Calculated properties

Crystal, Space group, Case, Functional, Remark, "Eb to the dislocation (Eb > 0 attractive), EF at midgap, q_core = 0, q_bulk = +1 [eV]", "Defect–dislocation interaction energy at defect charge q = +2, with attraction counted as positive [eV]", "Defect–dislocation interaction energy at defect charge q = +1, with attraction counted as positive [eV]", "Defect–dislocation interaction energy at defect charge q = 0, with attraction counted as positive [eV]", "Defect–dislocation interaction energy at defect charge q = -1, with attraction counted as positive [eV]"
C, No. 227, "S substituting for C at the 90° Shockley partial, Burgers vector 1/6⟨112⟩, line along ⟨110⟩, glide plane (111), core structure: glide set, with the double-period reconstruction, one defect per 10.1 Å of line", HSE06 on r2SCAN geometries, the same calculation in r2SCAN missed its lab check in Si, 4.25, 1.73, 3.26, 5.26, 6.28